{"formula": "WS2", "case": "two-dimensional crystal, +1% uniaxial strain along a shortest lattice vector", "xc": "r2SCAN", "mean distance to the nearest neighbour [Å]": 2.406, "height between the outermost atoms [Å]": 3.110, "shortest distance from W to its first shell of neighbours [Å]": 2.406, "longest distance from W to its first shell of neighbours [Å]": 2.415, "transverse strain in the plane [%]": -0.234}
{"formula": "NiCoZnSi", "sg": "No. 216", "case": "at 6 GPa", "xc": "PBE", "lattice constant a [Å]": 5.649, "density [g/cm³]": 7.780, "mean distance to the nearest neighbour [Å]": 2.446}
{"formula": "ordered InAs0.5P0.5", "sg": "No. 115", "xc": "WC", "remark": "doubtful: so small a gap may close between the k-points", "theoretical band gap [eV]": 0.05}
{"formula": "LaZrNO2", "sg": "No. 51", "case": "at 5 GPa", "xc": "r2SCAN", "remark": "doubtful", "hole mass (harmonic mean over directions) [m_e]": 0.657}